Calculated properties

Q: What does LDA+U give for an atomically thin sheet of NpOI [P4/nmm] (2 layers)?
A: The largest spin moment on one atom is 4.047 μB.

Q: What does DFT-HSE06 give for IrNi2AgO6 [R3] (remark: doubtful)?
A: The largest spin moment on one atom is 1.642 μB.

Q: What does DFT-PBEsol give for CsTmS2 (11-20) [R-3m] (4.0 Å film)?
A: The largest spin moment on one atom is 1.675 μB.

Q: What does DFT-HSE06 give for Ag2Cu3F8 (110) [C2/m] (5.1 Å film)?
A: The largest spin moment on one atom is 0.824 μB.

Q: What does GAM give for Mn2Zr3S8 [C2/m]?
A: The largest spin moment on one atom is 4.462 μB.

Q: What does DFT-HSE06 give for Fe2Ni7 (0001) [P-31m] (12.0 Å film)?
A: The largest spin moment on one atom is 3.286 μB.

Q: What does TASK give for a neutral I vacancy (site 2 of 2) in InGeI3 [Cmcm] (30-atom cell)?
A: The largest spin moment on one atom is 0.101 μB.

Task: estimate the DFT-HSE06 result for CmCdO2 [P4/mmm].
Answer: largest spin moment on one atom 6.536 μB